Simulation summary

Q: What does DD-PBE0 on HSE06 geometries give for the Al–F complex (Al_Zr–F_O) in ordered Hf0.5Zr0.5O2 (Pc) (polar orthorhombic phase, Hf and Zr in alternate (001) planes, charge -1, spin 1/2, on the O site with 1 Hf and 2 Zr at a mean 2.11 Å, about C1 symmetry, nucleus: F with 1 Al at 1.93 Å, 1 Hf at 2.42 Å and 1 Zr at 2.47 Å, part of the defect, 2.47 Å from the atom with the most spin)?
A: The isotropic ¹⁹F hyperfine coupling constant is 152 MHz, the anisotropic hf coupling A_aniso of ¹⁹F (A∥ = A_iso + 2A_aniso) is 22.0 MHz and the spin density integrated over the atom's Voronoi cell is 0.052 electrons.

Q: What does r²SCAN give for an O atom (bonded to 2 Ga and 1 Zn; 3.07 Å from the defect) at interstitial H (charge +1; as a hydroxyl; nearest metals Ga at 2.5 Å, Ga at 2.6 Å, Ga at 2.7 Å, Zn at 2.9 Å and Ga at 2.9 Å) in amorphous Ga-Zn mixed oxide with a molar Ga-to-Zn ratio of 2:1 (remark: such values missed their lab check; a learned potential made the glass; includes a lasting rearrangement of the glass)?
A: The ¹⁷O quadrupolar coupling constant C_Q is 5.03 MHz and the electric field gradient asymmetry parameter is 0.35.

Q: What does r²SCAN give for a Zn atom (bonded to 4 O; 3.93 Å from the defect) at an O vacancy with one H 2.4 Å away (charge -1; as H on metal; the missing O was bonded to 1 Ga and 3 Zn; the metals nearest to the vacant site are Zn at 1.6 Å, Ga at 1.8 Å, Zn at 2.0 Å, Zn at 2.5 Å and Zn at 3.5 Å) in amorphous Ga-Zn oxide (Ga:Zn = 1:2) (remark: not checked against measurements; a learned potential made the glass; metals trap two of the electrons, and in HSE06 such forms are almost never as stable as charge +1; without the cell's charged background, about 0.2 eV higher per unit of positive charge; with the core hole its sign may differ)?
A: The initial-state Zn 1s core-level shift (CLS) from the mean Zn binding energy in the defect-free film is 0.32 eV and the ΔEB(Zn 1s, initial state) with respect to the same site in the defect-free cell is -0.18 eV.

Q: What does PBEsol on HSE06 geometries give for Mo on Zr's site in monoclinic ZrO2 (P21/c) (charge -1, spin 3/2, about C1 symmetry, nucleus: O with 3 Zr at 2.09 to 2.16 Å, 2.73 Å from the atom with the most spin)?
A: The Fermi contact hyperfine coupling a_iso of ¹⁷O is -11.1 MHz, the anisotropic part b of the ¹⁷O hyperfine interaction (A∥ = a_iso + 2b) is -1.62 MHz, the nuclear quadrupole coupling constant of ¹⁷O is 1.26 MHz and the spin density integrated over the atom's Voronoi cell is 0.052 electrons.

Task: estimate the HSE06 result for the Cl–Ga complex (Cl_O–Ga_Al) in α-alumina (charge +2, spin 1/2, about C1 symmetry, nucleus: Ga with 4 O at 1.80 to 2.11 Å and 1 Cl at 2.33 Å, part of the defect, 2.63 Å from the atom with the most spin) (remark: the isotropic part lacks core polarization).
Answer: isotropic hyperfine parameter a(⁶⁹Ga) -19.8 MHz and anisotropic part (A∥ − a_iso)/2 of the ⁶⁹Ga hyperfine interaction 0.57 MHz

Task: estimate the HSE06 result for a single F adatom on a free-standing MoS2 (2H) monolayer at 2% biaxial compression.
Answer: charge state with the lowest formation energy at midgap EF 0.00 e, maximum stable charge state 1 e and most negative thermodynamically stable charge -1 e

Task: estimate the LAK on r²SCAN geometries result for a Zn atom (bonded to 4 O; 3.45 Å from the defect) at an O vacancy holding two H (charge +2; as one H on metal and a hydroxyl; the missing O was bonded to 2 In and 2 Zn; nearest metals Zn at 1.9 Å, Zn at 1.9 Å, In at 2.6 Å, In at 2.9 Å and Zn at 3.3 Å) in amorphous In-Zn mixed oxide with a molar In-to-Zn ratio of 1:5 (remark: such values missed their lab check; a learned potential made the glass; the sign means little, as η is near 1).
Answer: C_Q (e²qQ/h) of ⁶⁷Zn 22.2 MHz

Q: What does r²SCAN give for an O atom (bonded to 1 In, 1 Ga and 1 Zn; 3.35 Å from the defect) at interstitial H (charge +1; as a hydroxyl; nearest metals In at 2.5 Å, Ga at 2.5 Å, In at 2.6 Å, In at 2.7 Å and Zn at 2.8 Å) in amorphous InGaZnO_x (In/Ga/Zn molar ratio 3/1/2) (remark: not checked against measurements; a learned potential made the glass; without the cell's charged background, about 0.2 eV higher per unit of positive charge; with the core hole its sign may differ)?
A: The initial-state O 1s core-level shift (CLS) from the mean O binding energy in the defect-free film is -0.03 eV and the ΔEB(O 1s, initial state) with respect to the same site in the defect-free cell is 0.07 eV.